Calculated properties

Crystal, Space group, System, Theory, Remark, Result
Ge2MoN4, No. 187, -, HSE06, -, computed E_g 1.20 eV
Nb7Ir2B10, No. 65, -, r2SCAN, -, net magnetic moment μ 0.00 μB per atom
CaMnF4, No. 123, -, r²SCAN+U, -, formation energy from the elements -3.58 eV/atom
MgMnSc4Se8, No. 216, -, r2SCAN, the magnetic order is undecided, "maximum local magnetic moment 4.32 μB; magnetization 0.17 T; lowest energy among non-FM spin configurations, referenced to FM -5 meV per magnetic atom"
LaLu(BO3)2, No. 26, -, r2SCAN, -, computed E_g 5.02 eV
ScInAl2O6(10-12) surface, No. 164, -, r2SCAN, -, E_surf 1.49 J/m²
orthorhombic LaTiO3(100) surface, No. 62, -, r2SCAN, -, adsorption energy of intact NH3 (r²SCAN) -0.81 eV
LiAg2SbS4, No. 31, -, r²SCAN+rVV10, -, net magnetic moment μ 0.00 μB per atom
GeSi, No. 151, -, "the study of doping limits (r²SCAN, against HSE06's band edges)", -, "p-type doping limit relative to the valence band maximum -0.44 eV; n-type doping limit (E_CBM − E_F) -0.70 eV; max(n-type doping limit below CBM, p-type doping limit above VBM) -0.44 eV"
LiBi3O8, Immm, -, r²SCAN+rVV10, -, ρ 8.21 g/cc; energy above the lowest-energy combination of other phases 99 meV atom⁻¹; cohesive energy E_c 3.75 eV/atom; DOS at the Fermi level 0.04 per eV per atom
Co2Al2Ge(11-20) surface, No. 164, without spin polarization, r2SCAN, -, E_surf 1.80 J/m²
Hf2TiSi4SbSe, No. 38, -, r2SCAN, -, shear modulus of elasticity 90 GPa; Young's modulus 216 GPa
TaVAuC(0001) surface, No. 164, -, r2SCAN, -, E_vac − E_F 4.21 eV
YCo2Al3Si2O12, No. 142, -, r²SCAN+U, -, "maximum local magnetic moment 2.69 μB; magnetization 0.00 T; lowest energy among non-FM spin configurations, referenced to FM -1 meV per magnetic atom"
ScInO3, No. 161, -, r2SCAN, -, computed smallest direct gap 3.50 eV
Ni2Ir3Pt3, No. 129, -, r2SCAN, -, bulk modulus 282 GPa